DFT results

When C₁₆H₂₀Cl₂FeMnN₆O₂ in P1̄, #2 is calculated with r2SCAN+rVV10, the NN O–H separation is 0.98 angstrom, the NN C–H separation is 1.08 angstrom, the NN C–N separation is 1.32 angstrom, the shortest C–C bond length is 1.42 angstrom, the NN Fe–C separation is 2.04 angstrom and the NN H–Cl separation is 2.06 angstrom.
When intermetallic Ti₂VAg in P4/mmm, #123 is calculated with r2SCAN, the bare Drude plasma energy is 3.84 eV, the minimum unscreened plasma energy over polarizations is 3.79 eV, the position of the lowest plasmon resonance is 11.97 eV, the fraction of incident sunlight absorbed by an opaque specimen is 42 %, the visible light transmittance of a 10 nm film is 19 % and the width of the hyperbolic frequency range is 0.00 eV.
We ran r2SCAN on intermetallic FeAl₂ in Cmcm, #63 and found that its density of states at the Fermi level is 0.22 per eV per atom.
We ran r2SCAN on BaPtGa2 in Cmcm and found that its optical reflectivity R at 450 nm is 37 %, its optical reflectivity R at 550 nm is 53 %, its optical reflectivity R at 633 nm is 56 % and its optical reflectivity R at 650 nm is 57 %.
We ran r2SCAN on barium strontium palladium phosphide (BaSrPd₂P₂) in P3̄m1, #164 and found that its NN Pd–P separation is 2.41 angstrom, its NN Sr–Pd separation is 3.27 angstrom and its NN Ba–P separation is 3.40 angstrom.
When AgZrO(PO4) in C2/c is calculated with HSE06, the calculated min. direct gap is 4.70 eV and the calculated electronic band gap E_g with SOC included is 4.64 eV.
When yttrium scandium nickel silicide (YSc₂Ni₄Si₄) in Immm, #71 is calculated with r2SCAN, the 44 component of the elastic stiffness tensor in Voigt notation is 91.4 GPa, the 55 component of the elastic stiffness tensor in Voigt notation is 101 GPa and the 66 component of the elastic stiffness tensor in Voigt notation is 112 GPa.
When GeP₄Rb₄S₁₂ in C2/c, #15 is calculated with r2SCAN+rVV10 shifted to the HSE06 gap, the photon energy at which the direct absorption coefficient reaches 1 μm⁻¹ is 3.32 eV, the calculated onset energy in excess of the band gap E_g is 0.15 eV, the photon energy at which the direct absorption coefficient reaches 10 μm⁻¹ is 3.99 eV, the α_dir(589 nm) is 0.00 per μm and the ideal solar cell efficiency for a 0.5 μm thick absorber with direct absorption only is 2.1 %.
When Th7Ru3 in P63mc is calculated with r2SCAN, the 11 component of the elastic stiffness tensor in Voigt notation is 116 GPa, the 12 component of the elastic stiffness tensor in Voigt notation is 68.1 GPa, the 13 component of the elastic stiffness tensor in Voigt notation is 56.0 GPa, the 33 component of the elastic stiffness tensor in Voigt notation is 109 GPa and the 44 component of the elastic stiffness tensor in Voigt notation is 21.4 GPa.
We ran r2SCAN on strontium yttrium boride (Sr₃YB₂₄) in Pmmm, #47 and found that its calculated VBM–CBM gap is 0.00 eV.
When intermetallic NiIr₂Zn₅ in I4/mmm, #139 is calculated with r2SCAN, the principal component of the electric field gradient at the nickel site is 1.87 ×10²¹ V/m², the η_Q(Ni) is 0.00, the size of the Ni NMR quadrupolar coupling C_Q is 7.31 MHz and the highest-frequency Ni NQR line is 3.66 MHz.
When DyINa₂O₆ in P2₁/c, #14 is calculated with r2SCAN shifted to the HSE06 gap, the refractive index in the long-wavelength limit is 1.79, the electronic dielectric constant is 3.22, the optical constant n at 589 nm is 1.82, the static electronic birefringence is 0.002, the birefringence at a wavelength of 589 nm is 0.003 and the constringence is 44.
When magnesium cobalt nickel carbide (MgCoNi₂C) in P4/mmm, #123 is calculated with r2SCAN, the ΔH_f is -0.07 eV per atom.
We ran r2SCAN on intermetallic Sr₂Zn₃In₆ in P6̄2m, #189 and found that its atomic volume is 25.3 Å³/atom.
We ran r2SCAN shifted to the HSE06 gap on CFO₃RbSr in P6̄m2, #187 and found that its refractive index perpendicular to the c axis at 589 nm is 1.57 and its index of refraction for c-polarized light (589 nm) is 1.47.
When rubidium copper cobalt selenide (RbCuCoSe₃) in P2₁/m, #11 is calculated with r2SCAN, the density of states at the Fermi level is 0.50 per eV per atom.